Computed values

Crystal  Space group  Case  Theory  Result
Cu2IrO5 (10-1)  C2/c  -  r²SCAN  γ_surf 0.86 J/m2
triclinic Mn4Al11  -  -  r²SCAN  net magnetization 0.15 μ_B/atom
Hg3CdTe4  P-43m  (110) surface  r2SCAN+rVV10  γ_surf 0.29 J/m2
Zr3AsN  Cmcm  -  r²SCAN  crystallographic density D_x 7.21 g/cm^3; ΔE vs. competing phases -41 meV per atom; cohesive energy 6.40 eV atom⁻¹; electronic DOS g(E_F) 0.31 per eV per atom